DFT results

Within BEEF-vdW, AgTaTe3 (space group Cmcm) is found to have a D(E) averaged from about 0.2 eV below to about 0.2 eV above E_F of 0.180 states/eV per atom.

Mg2Cd2HgTe5 (space group R3m) was studied in PET-OMAD-S (machine-learned potential), where its E_f equals -0.51 eV atom⁻¹.

Within DD-r2SCANH, RbPbIrH6 (space group P3m1) (on the lattice of KPbIrH6) is found to have a calculated band gap of 3.46 eV.

Zn4S3Se (space group P-4m2) (at 16 GPa) was studied in SG4, where its ⟨ε_∞⟩ equals 6.366, its static refractive index n(0) averaged over directions equals 2.523 and its Δn (n_e − n_o) equals -0.006.

PoGa2Te4 (space group I4/m) was studied in GGA-PBEsol (remark: doubtful), where its ⟨ε_∞⟩ equals 16.09 and its static refractive index n(0) averaged over directions equals 4.011.

Within DFT-LDA, Sr2AgGa3 (space group P-6m2) is found to have a D(E) averaged from about 0.2 eV below to about 0.2 eV above E_F of 0.627 states/eV per atom.

Within DFT-LDA, AgCu (space group Pm-3m) is found to have a D(E) averaged from about 0.2 eV below to about 0.2 eV above E_F of 0.276 states/eV per atom, an average electron speed at the Fermi level of 12.86 10⁵ m/s, an elastic tensor component C11 of 155.6 GPa, an elastic tensor component C12 of 157.3 GPa and an elastic tensor component C44 of 88.58 GPa.

Within r2SCAN meta-GGA, Mg2SiSeS3 (space group P1) is found to have a m_e* of 0.46 m_0.

Within HSE06 hybrid DFT, CaRu2SiP (space group I4mm) is found to have a D(E) averaged from about 0.2 eV below to about 0.2 eV above E_F of 0.401 states/eV per atom.

Within r2SCAN meta-GGA, CrCo3 (space group Pm-3m) is found to have a lowest q = 0 optical phonon frequency ν_opt (minus sign if imaginary) of 188.5 cm^-1.

ordered Zr3Se1.5S0.5 (space group Amm2) was studied in r2SCAN+rVV10, where its V/N equals 21.0 Å^3/atom.

Within HSE06 hybrid DFT, ZrPdGe (space group P-62m) is found to have a D(E) averaged from about 0.2 eV below to about 0.2 eV above E_F of 0.183 states/eV per atom.